Calculated properties

At the the Bethe-Salpeter equation for an X-ray absorption spectrum (on r2SCAN's bands) level, Rb2LiAlH6 (space group Fm-3m) shows a BSE absorption cross-section at the first Li K-edge peak of 16.23 Mb. According to r2SCAN, Lu2PdZn (space group Fm-3m) has a width of the photon-energy range with indefinite permittivity of 0.00 eV, a C* (CIE L*C*h) of 17, a lightness in CIE L*a*b* colour space of 73, an a* (+ red, − green) of 5, a color coordinate b* of 16 and a lowest plasma energy Ep over electric-field directions of 5.42 eV. At the r2SCAN+rVV10 level, Na2Li3Hg2Bi5 (space group P3m1) shows an enthalpy of formation of -0.27 eV atom⁻¹. According to r2SCAN, orthorhombic silicon diphosphide (space group Pnma) has a magnetic moment per atom of 0.00 μB per atom. According to PET-MAD, harmonic (on a structure that the potential relaxed and DFT didn't), Ba2PdCd (space group Amm2) has a lowest zone-center optical phonon frequency (MLIP, imaginary shown as negative) of 53 cm-1, a MLIP highest zone-center phonon frequency without the non-analytical correction of 127 cm-1, a lowest vibrational wavenumber among modes that double the unit cell (machine-learned force field, negative when imaginary) of 24 cm-1, a most negative phonon frequency (MLIP, 0 if no imaginary modes) of 0 cm-1, a MLIP maximum phonon frequency of 127 cm-1 and a first moment of the normalised phonon DOS from a machine-learned potential of 73 cm-1. According to r2SCAN, of the electrons alone, at long wavelengths, NbP3O10 (space group P1) has an index of refraction (n) of 1.558 and a Δn of 0.107. According to PBEsol, BaMg7Hg2 (space group P4/mmm) has a magnetic moment per atom of 0.00 μB per atom. At the r2SCAN+rVV10 level, BaHg5Te (space group P4/nmm) shows a crystal density of 10.00 g/cm3, a cohesion energy of 1.75 eV atom⁻¹ and a density of states at the Fermi level of 0.20 per eV per atom. According to DD-r2SCANH with spin-orbit coupling, hexagonal delafossite copper scandium oxide has a DD-r²SCANH direct–fundamental gap difference Eg,dir − Eg of 0.06 eV. According to r2SCAN, K5BiWO4 (space group P21) has a volume per atom of 26.6 Å³ per atom. At the r2SCAN+rVV10 level, lithium boron nitride (Li3BN2) (space group I4/mmm) shows a crystal density of 1.67 g/cm3, a decomposition energy ΔEd (compound minus competing phases) of 173 meV/atom and a cohesion energy of 4.27 eV atom⁻¹. In experiments on Li3BN2 (α, tetragonal, P42212), the density is 1.747 g/cm³ (calculated from X-ray cell). At the r2SCAN level, Hf2CH2 (space group P-3m1) shows a crystal density of 12.12 g/cm3, a decomposition energy ΔEd (compound minus competing phases) of -137 meV/atom, a cohesion energy of 5.89 eV atom⁻¹ and a density of states at the Fermi level of 0.11 per eV per atom. At the r2SCAN level, wurtzite lanthanum nitride shows a crystal density of 5.79 g/cm3 and a cohesion energy of 5.86 eV atom⁻¹. In the lab, LaN (Fm-3m) shows a cohesive energy of 289 kcal/mol (six-coordinate structure). In the lab, LaN (cubic, Fm-3m) shows a density of 6.85 g/cm³ (theoretical density). At the r2SCAN+rVV10 level, TlOBr (space group R-3m) shows an average electron effective mass of 0.16 m0. According to r2SCAN, O3-NaRhO2 has a bulk modulus of 135 GPa. At the HSE06+D3 level, tin selenide (SnSe) (space group R-3m) shows an enthalpy of formation of -0.42 eV atom⁻¹. When SnSe (Pnma) is measured, the formation enthalpy is -94.1 kJ/mol (298 K).